Computed values

- Sc4Zr(110) (space group I4/m, tetragonal), 15.2 Å slab: r²SCAN calculated Eg 0.00 eV
- AsCuSSi(11-20) (space group R3m, rhombohedral), 9.4 Å slab: HSE calculated Eg 0.99 eV
- Sr2LaTe3, (11-20) film, about 9 Å thick ({110} on the underlying cubic axes): HSE calculated Eg 0.00 eV
- BiCaPd(100) (space group Pnma, orthorhombic), 7.4 Å slab: HSE calculated Eg 0.00 eV
- Cu4Pd5W(101) (space group P4/mmm, tetragonal), 11.0 Å slab: HSE calculated Eg 0.00 eV
- FeO4S(100) (space group Pmn21, orthorhombic), 8.9 Å slab: HISS (remark: not the ground state) calculated Eg 5.63 eV
- LiC2HO2 (space group P-1): DFT-LDA calculated Eg 3.09 eV
- FePt4(100) (space group I4/m, tetragonal), 9.2 Å slab: HSE calculated Eg 0.00 eV
- Al3GaSe4TeS (space group Pm): GW (G₀W₀@r2SCAN) calculated Eg 3.33 eV
- Cs2CuMnCl6 (space group I4/mmm), (100) surface, 7.2 Å film: r²SCAN calculated Eg 0.35 eV
- B5P2AsSb2 (space group Imm2), (010) surface, 3.4 Å film: HISS calculated Eg 1.84 eV
- IrLaPtSi2 (space group P4/nmm, tetragonal): HSE calculated Eg 0.00 eV
- Ni2GaSi (space group P4/mmm), (110) surface, 3.9 Å film: HSE calculated Eg 0.00 eV
- CoSc5(100) (space group C2/m, monoclinic), 20.3 Å slab: WC calculated Eg 0.00 eV
- AuBa2Mg (space group R3m, rhombohedral): HSE calculated Eg 0.00 eV
- Au2Ga2ScY, film, in (11-20) orientation,, about 9 Å thick, with mercury in place of the outermost gold: HISS+SOC calculated Eg 0.00 eV
- ordered Sn1.25Ge0.75Te (space group Cm, monoclinic): HSE calculated Eg 0.00 eV
- O4TaTi(010) (space group P2/c, monoclinic), 5.6 Å slab: r²SCAN calculated Eg 0.42 eV
- Ru3Sb2Ti2(11-20) (space group R3m, rhombohedral), 8.7 Å slab: r²SCAN calculated Eg 0.00 eV
- CrMoN4W2(11-20) (space group P-6m2, hexagonal), 5.6 Å slab: HSE calculated Eg 0.00 eV
- Ni3Pt4W2, film, in (100) orientation,, ~8 Å thick, indexed on the ordered crystal's axes, outermost Ni replaced by Pd: GGA-PBEsol calculated Eg 0.00 eV
- P2PdS6 (space group C2, monoclinic), 2D sheet, 3 layers thick: rVV10 calculated Eg 0.56 eV
- AlCrMn(100) (space group I4mm, tetragonal), 4.2 Å slab: PBEsol+DMFT calculated Eg 0.00 eV
- Al2LaY(110) (space group P4/mmm, tetragonal), 5.2 Å slab: r2SCAN+rVV10 calculated Eg 0.00 eV